Formula & Space group & System & Theory & Remark & Result \\
\hline
originally adsorbate-free NiSi(010) (space group setting Pnma, shortest cell edge b) after an uptake of 14.2 Cl atoms/nm² & - & 1.13 nm^2 surface supercell & r2SCAN+rVV10 & a rebuilt layer, which a real surface needn't reach; the starting surface has a lower form & mean Bader charge (added Cl bonded to 1 Si) -0.75 e; mean Cl-Si bond length (added Cl bonded to 1 Si) 2.046 Å \\
the gas-phase dissociative electron attachment e⁻ + SiI3 → SiI2 + I⁻ & - & - & ωB97M-V//ωB97X-D3(BJ) & not checked against measurements & thermochemical threshold energy at 0 K -1.54 eV \\
As in place of one Ni atom 1.4 Å below the Al-terminated NiAl(100) surface & - & - & r2SCAN+rVV10 on rescaled rev-vdW-DF2 geometries & the same calculation in rev-vdW-DF2 missed its lab check on pure metals; the clean slab may be magnetic; metastable, as the impurity lies over 1 eV lower away from the site & substitution energy (As taken from gaseous AsH3 minus 3/2 H2, Ni returned to ferromagnetic solid Ni) 2.07 eV \\
zinc-blende SiGe & - & germanium–silicon divacancy (VGe–VSi), an ordered alloy, charge -3, spin 1/2, about C1 symmetry, nucleus: Si with 3 Ge at 2.48 to 2.60 Å and 1 Si at 2.80 Å, 4.29 Å from the atom with the most spin & DD-PBE0 on HSE06 geometries & sensitive to the k-mesh; rough, as it's sensitive to the k-mesh; the isotropic part lacks core polarization & isotropic ²⁹Si hyperfine coupling a 23.4 MHz; axial ²⁹Si hyperfine coupling b (A∥ = a + 2b) -1.21 MHz \\
the first transition state in the aqueous cleavage of the Ge-H bond of GeH(SiH3)(OH)-H (a cluster model of SiGe) by HF & - & 3 further explicit waters, etchant at 1 mol/L, associative path; at this point: Ge-F forms and 4 H transfers & ωB97M-V/SMD//B3LYP-D4 & - & Ge-H Wiberg bond order (bond to the leaving group) 0.93; intrinsic atomic orbital charge on the central Ge 0.65 e; intrinsic atomic orbital charge on the leaving H -0.12 e; Ge-F Wiberg bond order (forming bond) 0.25 \\
CCHC* → CHC* + C* on Ni(111) & - & - & harmonic transition-state theory on RPBE//rev-vdW-DF2 & - & log10 of the forward rate constant in s⁻¹ (200 °C) -0.3; log10 of the forward rate constant in s⁻¹ (300 °C) 2.1; log10 of the forward rate constant in s⁻¹ (400 °C) 3.8; log10 of the backward rate constant in s⁻¹ (300 °C, per site at unit coverages) 4.4 \\
MeOH adsorbed on bare bixbyite Y2O3(111) & - & coverage 0.52 per nm², reacted: split into CH3O (on Y) and H (on O), 1 O-H bond opened & ωB97M-V//r2SCAN+rVV10 & other products may be lower & reactive adsorption energy from the gas (negative if exothermic) -2.57 eV \\
3L WSe$_{2}$ (AbA CaC AbA) & - & notation starts at the bottom, capitals mark anions, charge added by symmetric dual gating, carriers thermalized at 300 K, structure kept fixed, step is the potential change from the lower vacuum to the upper, each extrapolated to the plane centered between the outermost atoms & rev-vdW-DF2 with spin-orbit coupling & the same calculation in r2SCAN+rVV10 missed its lab check & electrostatic potential step with 3×10¹³ holes per cm² 0.0 mV; electrostatic potential step with 1×10¹³ holes per cm² 0.0 mV; electrostatic potential step with 0.3×10¹³ holes per cm² 0.0 mV; electrostatic potential step with no carriers 0.0 mV; electrostatic potential step with 0.3×10¹³ electrons per cm² 0.0 mV; electrostatic potential step with 1×10¹³ electrons per cm² 0.0 mV \\
clean Si(100)-p(2×2) surface with asymmetric dimers & - & Cl atom (in AlCl2; bonded to Al; one of 2 alike) of reacted AlMeCl2 (split into AlCl2 (on Si) and CH3 (on Si)), coverage = 0.85/nm2 & PBEsol ΔSCF on r2SCAN+rVV10 geometries & not checked against measurements; other products may be lower & core-level Cl 2p3/2 binding-energy shift (relative to Cl bonded to Al in gaseous AlMeCl2) -1.43 eV \\
gaseous SbO2F⁺ & - & doublet, cation of: fluorodioxoantimony & ωB97X-D3(BJ) & - & harmonic wavenumber (mode 1 of 6 in ascending order) 147 cm-1; harmonic wavenumber (mode 2 of 6 in ascending order) 150 cm-1; harmonic wavenumber (mode 3 of 6 in ascending order) 193 cm-1; harmonic wavenumber (mode 4 of 6 in ascending order) 690 cm-1; harmonic wavenumber (mode 5 of 6 in ascending order) 742 cm-1; harmonic wavenumber (mode 6 of 6 in ascending order) 924 cm-1 \\
the aqueous cleavage of the Si-F bond of Si(OH)2F-F by water (helped by HF) & - & 3 further explicit waters, etchant at 1 mol/L, an alternative to the lowest path found, associative path & PBE0-D3(BJ)/SMD//B3LYP-D4 & this method missed its lab check & Gibbs energy barrier at 25 °C (largest rise from the reactants or any minimum reached first) 56.8 kJ/mol \\
neutral B atom interacting with a neutral Cs atom in vacuum & - & minimum-energy electronic state among those found & scalar-relativistic r2SCAN & - & energy of the next electron configuration found above the lowest (1 Å apart) 0.05 eV; energy of the next electron configuration found above the lowest (1.1 Å apart) 0.35 eV; energy of the next electron configuration found above the lowest (1.2 Å apart) 0.46 eV; energy of the next electron configuration found above the lowest (1.3 Å apart) 0.52 eV; energy of the next electron configuration found above the lowest (1.4 Å apart) 0.60 eV; energy of the next electron configuration found above the lowest (1.5 Å apart) 0.78 eV \\
PtAl & No. 198 & no deviation from stoichiometry & r2SCAN + transition-state theory with r2SCAN vibrations & this method missed its lab check on diffusion in compounds; a lower path may exist & Arrhenius activation energy at 300 °C of the net-transport (not tracer) diffusivity of whole formula units 3.96 eV; log10 of the net-transport (not tracer) diffusivity of whole formula units in cm²/s at 100 °C -53.0; log10 of the net-transport (not tracer) diffusivity of whole formula units in cm²/s at 300 °C -34.3; log10 of the net-transport (not tracer) diffusivity of whole formula units in cm²/s at 400 °C -29.2; prefactor of the net-transport (not tracer) diffusivity of whole formula units 3 cm²/s; activation volume of the net-transport (not tracer) diffusivity of whole formula units 1.01 atomic volumes \\
NbAs & No. 109 & isolated 1.18 nm thick (001) slab, thickness: 8 atomic layers, termination: asymmetric (Nb on top), top-side adsorbate: ordered N at 8.3 atoms/nm², temperature: 300 K, transport axis: in-plane <100> with the lower conductance & r2SCAN meta-GGA & not checked against measurements; for the clean film: magnetic here, unlike the bulk, perhaps spuriously & ratio to the clean film's ballistic conductance (along the same crystal direction) 1.24 \\
Os & No. 194 & isolated 1.19 nm thick (10$\bar{1}$0) slab, slab of 10 atomic layers cleaved to leave Os 0.79 Å above the underlying plane on each face & PBEsol + non-self-consistent spin-orbit coupling on rescaled r2SCAN geometries & functionals differ widely on its moments & density of states at the Fermi level 0.935 states/(eV atom) \\
neutral Be atom interacting with a neutral N atom in vacuum & - & different orbitals for different spins, lowest state found & scalar-relativistic Hartree-Fock & unlike r2SCAN's & net number of unpaired spins (1.2 Å apart) 3; net number of unpaired spins (1.3 Å apart) 3 \\